Simulation summary

With DFT (PBEsol), we obtain for monoclinic K₃Y₂LuTe₆ (space group C2/m) a bulk modulus of 30 GPa.
With rVV10, we obtain for triclinic I₄BrCl (space group P1) a bulk modulus of 12 GPa.
Calculations on orthorhombic SrLi₂SiTe₄ (space group I222) with PET-OMat-S (machine-learned potential) yield a bulk modulus of 27 GPa.
With PET-OMat-S (machine-learned potential), we obtain for W5Ru3 (space group Cmmm) a bulk modulus of 286 GPa.
With DFT (PBEsol), we obtain for cubic BaCuIn₃ (space group Pm3̄m) a bulk modulus of 44 GPa.
With Stillinger-Weber (force field), we obtain for trigonal CdHgZnSe₃ (space group P3m1) a bulk modulus of 57 GPa.
Calculations on Cd6STe5 (space group C2/m) with MACE-MPA-0 (machine-learned potential) yield a bulk modulus of 42 GPa.
Calculations on trigonal Cu₃Rh₂Pt (space group P3m1) with SevenNet-l3i5 (machine-learned potential) yield a bulk modulus of 198 GPa.
With r2SCAN meta-GGA, we obtain for Mg2Ge2As3P (space group C2) a bulk modulus of 63 GPa.
Calculations on monoclinic ZrGe₂S₅Te (space group Cm) with rVV10 yield a bulk modulus of 31 GPa.
Calculations on tetragonal ZrMoN (space group P4/nmm) with HSE06 hybrid DFT yield a bulk modulus of 269 GPa.
Calculations on La2SnSi3Sb2 (space group Fmmm) with DFT (PBEsol) yield a bulk modulus of 72 GPa.
With PET-OMat-S (machine-learned potential), we obtain for monoclinic Sn₄AsI₂Br₃ (space group C2/m) a bulk modulus of 15 GPa.
Calculations on cubic V₆RuPd (space group Pm3̄) with DFT (PBEsol) yield a bulk modulus of 230 GPa.
Calculations on rhombohedral Mn₃Fe₅ (space group R32) with SevenNet-l3i5 (machine-learned potential) (remark: doubtful: it relaxed to a cell whose proportions differ from the given one's by over 8%) yield a bulk modulus of 145 GPa.
With PET-OMAD-S (machine-learned potential), we obtain for orthorhombic TiMoC (space group Pmn2₁) a bulk modulus of 222 GPa.
With DFT (PBEsol), we obtain for monoclinic Ba₂CN₂BrCl (space group Cm) a bulk modulus of 38 GPa.
Calculations on monoclinic SnHfO₃ (space group P2₁/m) with PET-OMat-S (machine-learned potential) yield a bulk modulus of 79 GPa.
With DFT (PBEsol), we obtain for rhombohedral Fe₅W₃ (space group R32) a bulk modulus of 242 GPa.
With DFT (PBEsol), we obtain for tetragonal AgCd₂InSe₄ (space group I4̄2m) a bulk modulus of 53 GPa.
Calculations on tetragonal ordered AlP₀.₂₅As₀.₅Sb₀.₂₅ (space group P4̄2m) with PET-OMAD-S (machine-learned potential) yield a bulk modulus of 66 GPa.
Calculations on rhombohedral Mg₂BeHgS₄ (space group R3m) with PET-OMat-S (machine-learned potential) yield a bulk modulus of 58 GPa.
With HSE06 hybrid DFT, we obtain for trigonal Co₂Ge₂Si (space group P3̄m1) a bulk modulus of 179 GPa.
With DFT (PBEsol), we obtain for tetragonal RhAg₂Ga (space group P4/mmm) a bulk modulus of 157 GPa.